{"compound": "chalcopyrite-type LiPN2", "system": "temperature: 300", "method": "r²SCAN", "lattice thermal conductivity along the c axis at room temperature (BTE, r2SCAN) [W/m-K]": 47.15}